According to HSE06, K2CaZrS4 (P2/m) has a calculated band-gap energy of 2.08 eV.
According to LDA+SOC, La₆IrO₁₂ (R3̄) has a calculated band-gap energy of 0.26 eV.
At the HSE06 level, LaScCN2O2 (P3m1) (on the lattice of LaYCN2O2) shows a calculated band-gap energy of 4.44 eV.
At the LDA level, Ag2AuCu5 (Cmmm) shows a calculated band-gap energy of 0.00 eV.
At the SCAN level, Zr₂Nb₂Zn (I4/mmm) shows a calculated band-gap energy of 0.00 eV.
At the HISS level, In₅N₃P₂ (R3m) shows a calculated band-gap energy of 0.00 eV.
According to r2SCAN, La2IrCuC (P4/mmm) has a calculated band-gap energy of 0.00 eV.
At the HSE06 level, ScSnO₂ (R3̄m) shows a calculated band-gap energy of 0.00 eV.